Calculated properties

PBEsol ΔSCF on r2SCAN geometries predicts that an O atom (bonded to 1 B at 1.35 Å, 1 Zr at 1.97 Å and 1 Ti at 2.13 Å; bonded to the added B; 1.7 Å into the monoclinic ZrO2(010) from the electrode's outer plane) at interstitial B (1.2 Å outside the electrode's outer plane) in a stack of TiN(001)/m-ZrO₂(010)/TiN(001) (+5.5 O/nm²) (remark: atoms' shifts narrowly missed their lab check; one small model of the interface; includes a wider rearrangement of the stack; the oxide's binding energies are probably too high) has an O 1s core-electron binding energy (CEBE) from the Fermi level, with one-line calibration to experiment of 531.66 eV. PBEsol ΔSCF on r2SCAN+rVV10 geometries gives a surface O atom (bonded to H and Si, and to Si of the adsorbate; 3.3 Å below the adsorbate-free surface's top heavy atom) beside intact adsorbed SiCl2 on α-cristobalite SiO2(101) with 2.4 OSiMe3 and 2.4 OH per nm² (coverage 0.61 per nm²) (remark: its lab check passed, but had no case like this; one of several forms of this termination; at best metastable, as a reacted form is lower) an O 1s BE (vs. E_vac of the adsorbate-free surface, one-point calibration to experiment) of 538.82 eV and an O 1s relative binding energy (substrate line set to zero) of 1.60 eV. HSE06 ΔSCF on r2SCAN+rVV10 geometries gives a surface O atom (bonded to 3 Zn; 2.7 Å below the adsorbate-free surface's top heavy atom) beside intact adsorbed acetylacetone (enol) on fluorinated wurtzite ZnO(10-10) slab, 11.9 F per nm² (coverage 0.75 × 10¹⁴ cm⁻²) (remark: its lab check passed, but had no case like this; the surface is metastable, as it has a lower form; at best metastable, as a reacted form is lower; a bond of the surface opens) an O 1s BE (vs. E_vac of the adsorbate-free surface, one-point calibration to experiment) of 536.59 eV and an O 1s relative binding energy (substrate line set to zero) of -0.66 eV. r2SCAN ΔSCF on r2SCAN+rVV10 geometries gives an O atom (bonded to H and C, and to Cu of the surface; donating an H bond to O) of intact adsorbed acetylacetone (enol) on adsorbate-free Cu (100) facet (coverage 0.99 × 10¹⁴ cm⁻²) (remark: its lab check passed, but had no case like this) an EB(O 1s) (EF = 0, calibrated to one experimental line) of 532.14 eV. r2SCAN ΔSCF on r2SCAN+rVV10 geometries gives a surface O atom (bonded to 3 Al, and to Ti of the adsorbate; 0.1 Å below the adsorbate-free surface's top heavy atom; O-Al 1.83 to 2.07 Å, O-adsorbate Ti 1.97 Å; one of 2 alike) beside intact adsorbed TiBr4 on pristine (0001) facet of α-phase Al₂O₃ (coverage 0.73 × 10¹⁴ cm⁻²) (remark: its lab check passed, but had no case like this; partly dissociated, with a bond stretched by over 18%) an O 1s BE (vs. E_vac of the adsorbate-free surface, one-point calibration to experiment) of 536.32 eV, an O 1s relative binding energy (substrate line set to zero) of 0.98 eV, an O 1s initial-state shift vs. the substrate line of 1.43 eV and an O 1s final-state shift vs. the substrate line of -0.45 eV. r2SCAN ΔSCF on r2SCAN+rVV10 geometries gives an O atom (bonded to C and Ti) of intact adsorbed Ti(OiPr)4 on adsorbate-free Ru (0001) facet (coverage 0.63 × 10¹⁴ cm⁻²) (remark: its lab check passed, but had no case like this; a charge-transfer final state, so the main line may lie higher) an EB(O 1s) (EF = 0, calibrated to one experimental line) of 531.34 eV. HSE06 ΔSCF on r2SCAN+rVV10 geometries predicts that a surface O atom (bonded to H and Ge, and to Zr of the adsorbate; 0.1 Å above the adsorbate-free surface's top heavy atom) beside reacted ZrCl4 (split into Cl3HOZr (with OH from the slab, on O) and Cl (on Ge)) on germanium (100) surface (2×1) whose dimers each carry one hydrogen atom and one OH group, with all the groups on the same side of the row (coverage 0.78 × 10¹⁴ cm⁻²) (remark: its lab check passed, but had no case like this; other products may be lower) has an O 1s BE (vs. E_vac of the adsorbate-free surface, one-point calibration to experiment) of 537.01 eV. r2SCAN ΔSCF on r2SCAN+rVV10 geometries predicts that a surface O atom (bonded to 3 Hf, and to Ta of the adsorbate; 1.0 Å below the adsorbate-free surface's top heavy atom; one of 2 alike) beside reacted TaF5 (split into F4Ta (on Hf and O) and F (on Hf)) on bare (-111) surface of monoclinic HfO₂ (coverage 0.76 × 10¹⁴ cm⁻²) (remark: its lab check passed, but had no case like this; other products may be lower) has an O 1s BE (vs. E_vac of the adsorbate-free surface, one-point calibration to experiment) of 535.54 eV, an O 1s relative binding energy (substrate line set to zero) of 0.06 eV, an O 1s initial-state shift vs. the substrate line of -0.06 eV and an O 1s final-state shift vs. the substrate line of 0.12 eV.